Formula	Space group	Functional	Remark	Result
Mo1 O6 Si1 V2	P1	r2SCAN+U and HSE06	signs depend on the cell's orientation	piezoelectric coefficient e11 -0.15 C/m2; piezoelectric coefficient e12 0.18 C/m2; piezoelectric coefficient e13 0.05 C/m2; piezoelectric coefficient e14 -0.13 C/m2; piezoelectric coefficient e15 0.54 C/m2; piezoelectric coefficient e16 -0.41 C/m2
Ba1 O5 Sm2 Zn1	Pnma	DFT-r2SCAN	-	Ba-projected ⟨ωph⟩ 90 cm-1; Sm-projected ⟨ωph⟩ 151 cm-1; Zn-projected ⟨ωph⟩ 191 cm-1; O-projected ⟨ωph⟩ 361 cm-1